Computed values

B2 MgAu, structure optimized with r2SCAN; LAK; ρ₀ × λ, isotropic constant electron mean free path 8.78 ×10⁻¹⁶ Ω m²